compound	symmetry	system	method	result
monoclinic RuRhSi2	Cm, #8	99Ru nuclear gamma resonance (NGR) spectrum	r2SCAN meta-GGA	isomer shift against Ru metal (Ru) -0.44 mm/s; quadrupole coupling (Ru) -0.38 mm/s; field gradient Vzz (Ru) -4.90 ×10²¹ V/m²; field gradient's asymmetry (Ru) 0.44
tetragonal RuIrPdPt	P4mm, #99	99Ru nuclear gamma resonance (NGR) spectrum	r2SCAN meta-GGA	isomer shift against Ru metal (Ru) -0.15 mm/s; quadrupole coupling (Ru) -0.11 mm/s; field gradient Vzz (Ru) -1.45 ×10²¹ V/m²; field gradient's asymmetry (Ru) 0.00
tetragonal La2RuGa12	P4/nbm, #125	99Ru nuclear gamma resonance (NGR) spectrum	r2SCAN meta-GGA	isomer shift against Ru metal (Ru) -0.37 mm/s; quadrupole coupling (Ru) -0.02 mm/s
monoclinic Li4FeRuO6	C2, #5	99Ru nuclear gamma resonance (NGR) spectrum	r2SCAN meta-GGA	isomer shift against Ru metal (Ru) 0.05 mm/s; quadrupole coupling (Ru) -0.07 mm/s; field gradient Vzz (Ru) -0.94 ×10²¹ V/m²; field gradient's asymmetry (Ru) 0.01
tetragonal Zr4RuCu3	P4/mmm, #123	99Ru nuclear gamma resonance (NGR) spectrum	r2SCAN meta-GGA	isomer shift against Ru metal (Ru) 0.25 mm/s; quadrupole coupling (Ru) -0.20 mm/s; field gradient Vzz (Ru) -2.64 ×10²¹ V/m²; field gradient's asymmetry (Ru) 0.00
orthorhombic LaYRu2Zn	Imm2, #44	99Ru nuclear gamma resonance (NGR) spectrum	r2SCAN meta-GGA	isomer shift against Ru metal (Ru) 0.03 mm/s; quadrupole coupling (Ru) -0.73 mm/s; field gradient Vzz (Ru) -9.41 ×10²¹ V/m²; field gradient's asymmetry (Ru) 0.46
hexagonal Hf6RuBi2	P-62m, #189	99Ru nuclear gamma resonance (NGR) spectrum	r2SCAN meta-GGA	isomer shift against Ru metal (Ru) 0.28 mm/s; quadrupole coupling (Ru) 1.36 mm/s; field gradient Vzz (Ru) 17.5 ×10²¹ V/m²; field gradient's asymmetry (Ru) 0.00
SrRu2Ge2B	P4/mmm	99Ru Mössbauer spectrum	r2SCAN meta-GGA	isomer shift against Ru metal (Ru) -0.42 mm/s; quadrupole coupling (Ru) 0.40 mm/s; field gradient Vzz (Ru) 5.21 ×10²¹ V/m²; field gradient's asymmetry (Ru) 0.30